We ran r2SCAN on neutral Mn on the Ni site (MnNi) in NiFe3Mn3 (R3m, #160) (relative to the pure elements, supercell of 28 atoms) (remark: doubtful: the cell may not be fully relaxed) and found that its defect formation enthalpy ΔH_f is 1.09 eV.

We ran r2SCAN on a neutral Ti vacancy (site 2 of 2) in HfNbTi2O8 (Pmm2) (24-atom cell, from the pure elements) and found that its defect formation enthalpy ΔH_f is 9.95 eV.

We ran BEEF-vdW on a neutral missing S atom (VS) in TaCuRb2S4 (Fddd, #70) (relative to the pure elements, supercell of 32 atoms) (remark: doubtful: it includes the strain energy of another functional's geometry) and found that its defect formation enthalpy ΔH_f is 3.43 eV.

When a neutral Ti vacancy in TiRuRhZn (P4mm) (32-atom cell, from the pure elements) is calculated with r2SCAN+D3(BJ), the defect formation enthalpy ΔH_f is 5.18 eV.

We ran r2SCAN+D3(BJ)-ATM on a neutral Si vacancy (site 1 of 4) in HfTiSi4 (Pmma) (48-atom cell, from the pure elements) and found that its defect formation enthalpy ΔH_f is 0.61 eV.

We ran r2SCAN+D3(BJ) on a neutral missing S atom (VS) (site 4 of 4) in Pt2SnS4Se2 (P3m1, #156) (relative to the pure elements, supercell of 36 atoms) and found that its defect formation enthalpy ΔH_f is 2.47 eV.

When a neutral V vacancy (14-fold site) in V6Ge2P (P31m) (27-atom cell, from the pure elements) is calculated with PET-OMat-S (machine-learned potential), the defect formation enthalpy ΔH_f is 1.65 eV.

When a neutral O interstitial defect (O_i) in Rh4MgSr (F-43m, #216) (relative to the pure elements, supercell of 24 atoms) is calculated with r2SCAN, the defect formation enthalpy ΔH_f is -1.92 eV.